Crystal  System  Method  Remark  Result
hafnon (hafnium silicate)  titanium dopant on a hafnium site, charge -2, spin 1, about Cs symmetry, nucleus: O with 1 Si at 1.60 Å, 1 Hf at 2.05 Å and 1 Ti at 2.30 Å, 2.3 Å from the atom with the most spin, mean of 2 alike  r2SCAN on HSE06 geometries  in a test radical the isotropic part was over 25% off the all-electron value  isotropic part of the ¹⁷O hyperfine tensor -3.12 MHz; A_dip(¹⁷O) (A∥ = A_iso + 2A_dip) 0.46 MHz
the reaction Al(CH3)F2* → AlF2* + CH3* on Al-terminated D023-ZrAl3(110)  -  optB88-vdW//rev-vdW-DF2  the same calculation in rev-vdW-DF2 missed its lab check; the top lies below the separated reactants or products  forward barrier E_a,fwd, referenced to the adsorbed reactant 0.47 eV; transition-state energy referenced to the vapor-phase reactant -1.54 eV